compound  space group  method  remark  bulk over shear modulus  longitudinal sound speed [km/s]  transverse sound speed [km/s]  mean sound speed [km/s]  Debye temperature [K]  minimum lattice thermal conductivity [W/(m K)]
Y6BiSb3As2  C2/m, monoclinic  r2SCAN+rVV10  metallic, and in good metals electrons carry most of the heat  1.56  4.56  2.68  2.97  291  0.60
La3Pd2Ge4  C2/m, monoclinic  r2SCAN meta-GGA  metallic, and in good metals electrons carry most of the heat  2.22  4.33  2.30  2.57  267  0.61